First-principles data

| crystal | space group | case | theory | remark | result |
|---|---|---|---|---|---|
| TiMoS2Te2 | P-6m2 | - | optB88-vdW | - | density of states within about 0.2 eV of the Fermi level 0.735 states/eV per atom; spin polarisation near the Fermi level 26.51 %; largest spin moment on one atom 0.176 μB |
| Ga2Al2P3Sb | R3m | +4.5% shear strain between [0001] and [1-100] | optB88-vdW | doubtful: the gap is so narrow that the bands may be crossed or inverted | theoretical smallest direct gap 0.089 eV |
| MgAlB4 | Immm | - | GGA-PBEsol | - | volume 8.8 Å³ per atom |
| ZrCuIn | P6_3mc | - | HSEsol | - | lowest optical phonon at the zone centre (negative if imaginary) 108.7 cm⁻¹ |
| TiAgAl5 | P4/mmm | - | BLYP | doubtful: it includes the strain energy of another functional's geometry | formation energy -0.13 eV per atom |
| Ca2Ti2SnO8 | C2/m | - | GGA-PBEsol | - | hole mass (harmonic mean over directions) 2.434 m_e; shear modulus (Hill average) 43.32 GPa; Young's modulus (Hill average) 116.9 GPa; Poisson's ratio (Hill average) 0.349; longitudinal speed of sound in a polycrystal 6.646 km/s; transverse speed of sound in a polycrystal 3.202 km/s |
| SrThF6 | Fm-3m | - | r²SCAN | - | static dielectric constant 4.9 |
| Sc4AsP2Bi | P2/m | - | GGA-PBEsol | - | formation energy -1.27 eV per atom |